PW6B95-D3(BJ)//ωB97X-D3(BJ) predicts that the gas-phase protolysis Al(C2H5)3 + CH3C(O)OH → Al(CH3C(O)O)(C2H5)2 + C2H6 has a reaction enthalpy at 298 K of -236.0 kJ/mol.